Within r2SCAN meta-GGA, RbIrSbO$_6$ (P312, #149) (at the lattice parameters of RbIrAsO$_6$) is found to have a computed bandgap energy of 0.00 eV.
Al$_3$B$_5$N$_8$ (P$\bar{6}$m2, #187) was studied in r2SCAN+D3(BJ) (remark: doubtful), where its computed bandgap energy equals 2.94 eV.
VSSe (Cm, #8) (at the lattice parameters of MoSSe) was studied in PBEsol+DMFT, where its computed bandgap energy equals 0.00 eV.
Cs$_2$KIrO$_6$ (Fm$\bar{3}$m, #225) was studied in DFT-LDA, where its computed bandgap energy equals 0.50 eV.